Computed values

According to r²SCAN, the DyRh3B2(11-21) surface in P6/mmm (half a plane of Rh termination above DyRh2B2) has a direction-averaged surface stress (tensile positive) of 2.4 N/m.
At the r²SCAN level, the Sc3C4(100) surface in P4/mnc (C (out of ScC3) termination above 2 Sc, ScC2 (out of ScC3) and 2 C) shows a direction-averaged surface stress (tensile positive) of 1.2 N/m.
According to r²SCAN, the Sc7C5(001) surface in C2/m (half a plane of C termination above Sc) has a direction-averaged surface stress (tensile positive) of 1.7 N/m.
According to r²SCAN, the BaY4S6(100) surface in Cmcm (BaY4S6 termination above BaY4S6) has a direction-averaged surface stress (tensile positive) of 0.6 N/m.
At the r²SCAN level, the L10 VPt(001) surface (half a plane of Pt termination above V) shows a direction-averaged surface stress (tensile positive) of 1.4 N/m.
According to r²SCAN, the EuRh2P2(103) surface in I4/mmm (Rh termination above P) has a direction-averaged surface stress (tensile positive) of -0.1 N/m.
According to r²SCAN+rVV10, the BiAsSe(010) surface in C2/m (BiAsSe termination above BiAsSe) has a direction-averaged surface stress (tensile positive) of 0.0 N/m.
At the r²SCAN level, the La5V3O7S6(011) surface in Pmmn (LaOS termination above O) shows a direction-averaged surface stress (tensile positive) of 0.5 N/m.